Calculated properties

compound, symmetry, system, experiment, theory, remark, result
Al₅CoY, P4/mmm, +1% [100] uniaxial strain, -, PBEsol, -, volume 17.0 Å³/atom
PdPt₅, Cmmm, +3% [001]/[100] shear strain, -, PBEsol, -, density of states within about 0.2 eV of the Fermi level 1.748 states/eV per atom; energy relative to the unstrained cell 3.437 meV/atom; shear stress 2.530 GPa
MgNa₂SSe₃Sn, Cm, -, -, r2SCAN, -, volume 28.8 Å³/atom
Cu₂Ga₂SSe₃, C2, -, "CuGaS0.5Se1.5 (alloy, I-42d): optical gap 1.67 eV (absorption)", HSEsol, -, calculated band gap 1.59 eV
B₂Fe₃Pt, Fmm2, -, -, r2SCAN, -, energy of formation -0.18 eV/atom
Pt₂ScZn, P4/mmm, -, -, PET-OMAD-S (machine-learned potential), -, elastic constant C44 61.52 GPa; Poisson's ratio (Hill average) 0.367
As₃Ba₃In₂P, C2, external pressure of 2 GPa, -, HSE06, -, lattice constant a 14.15 Å; lattice constant b 10.97 Å; lattice constant c 7.073 Å; density 5.430 g/cm³; mean distance to the nearest neighbour 2.792 Å; shortest distance from In to its first shell of neighbours 2.559 Å
Au₄V, I4/mmm, -, -, HSE06, -, density of states within about 0.2 eV of the Fermi level 0.440 states/eV per atom
WPt2In, P4/mmm, -, -, PBEsol, -, "elastic constant C33 280.3 GPa; elastic constant C44 30.64 GPa; Drude plasma energy (mean over directions) 5.558 eV; Drude plasma energy (in the basal plane) 5.551 eV; Drude plasma energy (along c) 5.572 eV; resistivity times mean free path, ρλ (mean over directions) 10.84 10⁻¹⁶ Ω m²"
HfHgS₂, P3m1, -, -, r2SCAN, -, volume 26.8 Å³/atom
Y6NbSe12, R-3, -, -, PBEsol, -, volume 25.7 Å³/atom
Al₂In₃P₃Sb₂, R3m, -, -, r2SCAN, -, lowest optical phonon at the zone centre (negative if imaginary) 30.79 cm⁻¹
Ge₃PbSe₂Te₂, Cm, -, -, PBEsol, -, lattice constant a 13.97 Å; lattice constant b 4.138 Å; lattice constant c 7.236 Å; density 6.751 g/cm³; mean distance to the nearest neighbour 2.764 Å; β of the conventional cell 99.70 °
AlB₂Mn₂ MAB phase, Cmmm, "+3% (001) biaxial strain, out-of-plane dimension fixed", -, PBEsol+DMFT, -, largest lasting moment of a d shell in the paramagnet 0.568 μB; largest instantaneous moment of a d shell 1.932 μB; mass enhancement of the quasiparticles 1.740
MoS₆TaTi, P3m1, -, -, rVV10, -, lowest optical phonon at the zone centre (negative if imaginary) 20.73 cm⁻¹
Al₃Cr, I4/mmm, -, -, HISS, not the ground state, calculated band gap 0.00 eV
GeTaTi, I4/mmm, -, -, r2SCAN, -, density of states within about 0.2 eV of the Fermi level 0.529 states/eV per atom
Cd₃Hg₃Se₅Te, P3m1, ε_biax = -1.5% in the (101̄0) plane, -, r2SCAN, -, lattice constant c 21.23 Å; density 6.792 g/cm³; mean distance to the nearest neighbour 2.665 Å; shortest distance from Se to its first shell of neighbours 2.638 Å; longest distance from Se to its first shell of neighbours 2.678 Å; strain normal to the (10-10) plane 1.726 %
CdHgTe₃Zn, Cm, -, -, PET-OMat-S (machine-learned potential), -, lowest optical phonon at the zone centre (negative if imaginary) 27.94 cm⁻¹; mean lattice thermal conductivity at 300 K 1.676 W/(m K); mean lattice thermal conductivity at 300 K with a single isotope of each element 1.685 W/(m K)
CuNiTi₄, P4/mmm, -, -, LDA, -, density of states within about 0.2 eV of the Fermi level 0.590 states/eV per atom
Al₂HfPd, P4/mmm, -, -, PBEsol+DMFT, -, largest lasting moment of a d shell in the paramagnet 0.023 μB; largest instantaneous moment of a d shell 0.798 μB; mass enhancement of the quasiparticles 1.009
IrMgPtTi, F4̄3m, -, -, PET-OMat-S (machine-learned potential), -, lowest optical phonon at the zone centre (negative if imaginary) 104.7 cm⁻¹
PSrY₂, R3̄m, -, -, PBEsol, -, bulk modulus 32 GPa
Al₂B₃N₄P, Imm2, -, -, PBEsol, doubtful, hole mass (harmonic mean over directions) 0.386 m_e